Calculated properties

At the r2SCAN level, Pb substituting for In in Rb2KInF6 in I4/m (1 in 4) shows a calculated energy separation between the highest filled and lowest empty states of 0.577 eV.
According to revTPSS, Si$_{As}$ (site 3 of 4) in monoclinic In$_7$AlP$_4$As$_4$ in Pm, no. 6 (doped with 12.5% silicon) has a calculated max. energy gap near E$_F$ of 0.216 eV and a calculated energy separation between the highest filled and lowest empty states of 0.000 eV.
According to rVV10, Ag$_{In}$ (site 1 of 2) in ε-indium monoselenide (on 1 of 16 sublattice sites) (remark: doubtful) has a substitutional energy of 1.56 eV.
According to r2SCAN, CeCoC2 in Cc has a formation energy from the elements of -0.38 eV atom⁻¹.
At the TASK level, the (100) surface plane of tetragonal trinickel silicide (Ni$_3$Si) in I4/mmm, no. 139 (d$_{slab}$ = 8.7 Å) shows a D(E) averaged from about 0.2 eV below to about 0.2 eV above E$_F$ of 0.956 states/eV per atom.
At the SG4 level, monoclinic AuAg$_5$Zn$_6$ in C2/m, no. 12 shows a calculated E$_{gap}$ of 0.00 eV.
At the HSE06+D3(BJ) level, Br$_{Se}$ in trigonal Zr$_3$S$_4$Se$_2$ in P$\bar{3}$m1, no. 164 (on 1 of 14 sublattice sites) shows a calculated max. energy gap near E$_F$ of 1.209 eV and a calculated energy separation between the highest filled and lowest empty states of 0.000 eV.
According to r²SCAN+SOC, the tetragonal Hf$_2$MoPd(110) surface in P4/mmm, no. 123 (d$_{slab}$ = 4.7 Å) has a WF of 4.18 eV.
At the r²SCAN+rVV10 level, monoclinic LiFeSi$_2$O$_6$ in C2/c, no. 15 (remark: not the ground state) shows a formation energy from the elements of -2.63 eV atom⁻¹.
According to MACE-MPA-0 (machine-learned potential), Sr2PtAl in R3m has a Hill-averaged shear modulus G$_H$ of 9.25 GPa, an isotropic Young's modulus in the Voigt–Reuss–Hill (VRH) scheme of 24.55 GPa, a C$_{11}$ of 46.78 GPa, a C$_{12}$ of 27.25 GPa, a C$_{13}$ of 11.91 GPa and a C$_{33}$ of 29.51 GPa.
At the r²SCAN+SOC level, the (010) surface of CsRb2LaF6 in C2/m (10.5 Å film) shows an electron affinity χ of 1.57 eV.
At the PBEsol level, monoclinic Cr$_2$Ag$_2$SbS$_6$ in C2/m, no. 12 shows a maximum spin magnetic moment on a single atom of 2.501 Bohr magnetons.
According to HSE06+SOC, the (11-20) surface of KPrTe2 in R-3m (4.6 Å film) has a calculated E$_{gap}$ of 2.63 eV.
At the HSE06 level, the (100) surface of Bi2CuO4 in I4/mmm (7.8 Å film) shows a D(E) averaged from about 0.2 eV below to about 0.2 eV above E$_F$ of 0.259 states/eV per atom.
At the r2SCAN level, tetragonal Fe$_3$Co$_4$Pt in I4/mmm, no. 139 shows a D(E) averaged from about 0.4 eV below to about 0.4 eV above E$_F$ of 0.563 states/eV per atom, a spin polarisation near the Fermi level of -56.86 % and a maximum spin magnetic moment on a single atom of 3.171 Bohr magnetons.
According to rMS-RPBEl, neutral v$_{Pt}$ (site 5 of 5) in tetragonal Hf$_3$FePt$_{12}$ in P4/mmm, no. 123 (32-atom supercell) has a D(E) averaged from about 0.4 eV below to about 0.4 eV above E$_F$ of 0.417 states/eV per atom, a spin polarisation near the Fermi level of -14.61 %, a M$_{tot}$ per cell of 9.428 Bohr magnetons and a maximum spin magnetic moment on a single atom of 3.563 Bohr magnetons.
At the HSE06 level, the (11-20) surface of BaCa2Mg2In2 in R-3m (12.7 Å film) shows a WF of 3.36 eV.
According to HSE06, the tetragonal NbIr$_5$Ga$_4$(110) surface in P4/mmm, no. 123 (d$_{slab}$ = 6.2 Å) has a calculated E$_{gap}$ of 0.00 eV.
According to r2SCAN, the (100) surface of WRh3 in Pmmn (4.3 Å film) has an average nearest-neighbor distance of 2.501 angstrom, a film thickness measured between the outermost atomic centers of 2.182 angstrom and a minimum distance between any two atoms of 2.499 angstrom.
Measurements on bulk CdTe (zinc blende, F-43m) find a band gap of 1.5 eV. According to HSE06, the (100) surface of CdTe in P42/mnm (11.9 Å film) has a calculated lowest direct band-gap energy E$_{dir}$ of 2.116 eV.
At the LDA level, orthorhombic Al$_3$In$_2$P$_2$Sb$_3$ in Imm2, no. 44 (remark: doubtful: it includes the strain energy of another functional's geometry) shows a formation energy from the elements of -0.22 eV atom⁻¹.
At the PET-OMAD-S (machine-learned potential) level, neutral v$_{Mo}$ in trigonal HfMoN in P3m1, no. 156 (supercell size: 27 atoms, reference: pure elements) shows a ΔE$_f$ of 1.93 eV.
At the PBEsol level, the (100) surface of ZrTiAs2Te2 in Imm2 (3.6 Å film) shows an average nearest-neighbor distance of 2.577 angstrom, a film thickness measured between the outermost atomic centers of 2.866 angstrom and a minimum distance between any two atoms of 2.471 angstrom.
According to MACE-MPA-0 (machine-learned potential), Fe substituting for Cr (site 2 of 3) in Cr5B6 in Cmmm (1 in 20) has a substitutional energy of 0.76 eV.